compound	system	method	remark	log10 θ_mol,eq (fractional, non-reactive) at 250 °C
OH-terminated disordered RuO2 layer on Ru(0001) at 3.8 OH/nm², modelling native ruthenium oxide	butanethiol adsorbed, at a gas pressure of 10 Pa, in a 1.57 nm² simulation cell	transition-state theory on rev-vdW-DF2//r2SCAN+rVV10	not checked against measurements; its electronic state is in doubt; one patch of a glass that a learned potential made	-1.2